DFT results

initially bare Si(100), with buckled dimers (p(2×2)), after adding 13.5 F per nm², one impact of a neutral 50 eV Ar atom, incident at 55° from the normal, on a line that passes 1.98 Å from F 1.0 Å above the top and 0.81 Å from F 0.9 Å above the top, slab at 0 K by r²SCAN (remark: not checked against measurements; the slab is thin for this impact; one trajectory, not a mean) → lasting energy change (of the relaxed slab and whatever left it, at rest, over the untouched slab and the free projectile) 7.74 eV
clean Si0.5Ge0.5(100)-p(2×2) surface with buckled dimers, one impact of a neutral 15 eV Ar atom, normal incidence, impact parameter 0.80 Å to a topmost Ge and 1.81 Å to a second Ge 1.5 Å below the top, T = 0 K by r²SCAN (remark: not checked against measurements; one trajectory, not a mean) → lasting energy change (of the relaxed slab and whatever left it, at rest, over the untouched slab and the free projectile) 0.37 eV
hydroxylated m-HfO2 (-111) bearing 2.3 on-top OH/nm² and 2.3 bridge-bonded OH/nm², one impact of a neutral 25 eV Ar atom, incident along the surface normal, on a trajectory passing 0.89 Å from the O atom 1.8 Å below the top and 1.97 Å from the O atom 1.3 Å below the top, substrate at 0 K by RPBE on r2SCAN geometries (remark: not checked against measurements; one trajectory, not a mean; too near zero to tell its sign) → lasting energy change (of the relaxed slab and whatever left it, at rest, over the untouched slab and the free projectile) 0.22 eV
bare a-Al2O3 surface, one impact of a neutral 35 eV Ar atom, normal incidence, aimed at a point 0.1 Å from the middle of the widest gap between the top atoms, trajectory passing 0.60 Å from O 1.6 Å below the top and 1.78 Å from Al 1.7 Å below the top, slab at 0 K by r²SCAN (remark: not checked against measurements; one trajectory, not a mean; a learned potential made the glass) → lasting energy change (of the relaxed slab and whatever left it, at rest, over the untouched slab and the free projectile) 2.17 eV